First-principles data

hafnium titanium carbide Hf3TiC4 in R-3m by SevenNet-l3i5 (machine-learned potential) -> bulk modulus B 243 GPa
(11-20) norsethite BaMgC2O6 surface in R-3m, 7.6 Å slab by PBE+D3(BJ) (remark: doubtful: it includes the strain energy of another functional's geometry) -> surface formation energy 0.96 J/m^2
pyrite-type CdS2, Sb_S defect, 1/16 substitution by GGA-PBEsol -> computed largest eigenvalue gap in the neighborhood of the Fermi level 0.656 eV, computed energy gap between occupied and unoccupied states 0.000 eV
hafnium tin sulfide HfSnS4 in P-3m1, As_S defect (next to 3 Hf), 1/16 substitution by PBE0 (remark: doubtful) -> total magnetic moment per cell 0.000 μB, largest on-site spin moment 0.000 μB
(0001) hexagonal close-packed Rh surface, 4.3 Å slab by DFT-LDA -> surface formation energy 2.65 J/m^2
CoPtNi in P4/nmm, (100) surface, 3.9 Å film by SevenNet-0 (machine-learned potential) -> surface formation energy 1.97 J/m^2
Mo2S3Se in Pm, two-dimensional crystal, 4 layers thick by DFT-LDA (remark: doubtful) -> E_vac − E_VBM 5.93 eV
MoP in P-6m2, (11-20) surface, 6.4 Å film by PET-OMat-S (machine-learned potential) -> surface formation energy 2.27 J/m^2
WMoN2 in Pnnm by GGA-PBE -> unit-cell parameter a 4.950 Å, b-axis lattice constant 5.749 Å, lattice parameter c 2.855 Å, ρ 12.58 g/cm³, mean distance to the closest neighbouring atom 2.183 Å, shortest interatomic contact 2.183 Å
tantalum oxide Ta2O5 in Pmmn by HSE06@PBE -> computed energy band gap 4.00 eV [expt.: Ta2O5 (phase not stated): band gap = 4.0 eV (n-type)]
Hg5Se4Te in I-4m2, (100) surface, 4.4 Å film by r2SCAN meta-GGA -> surface formation energy 0.14 J/m^2
magnesium vanadium oxide MgV2O6 in C2/m by DFT-LDA (remark: doubtful: it includes the strain energy of another functional's geometry) -> ΔEf -2.74 eV per atom [expt.: formation enthalpy = -526.19 kcal/mol (298 K)]
zirconium platinum germanide ZrPtGe in F-43m, (110) face, 10.8 Å slab by WC -> computed minimum direct energy gap 0.217 eV
WMo3N4 in P-6m2, neutral N vacancy (next to 6 Mo), 32-atom cell, from the pure elements by r2SCAN meta-GGA -> E_f 1.69 eV
niobium nitride Nb4N5 in I4/m, (001) face, 4.3 Å slab by rev-vdW-DF2 -> work function Φ 3.54 eV
ZnSnSb2 in I-42d, (110) surface, 8.9 Å film by PBE+D3 -> E_vac − E_VBM 4.41 eV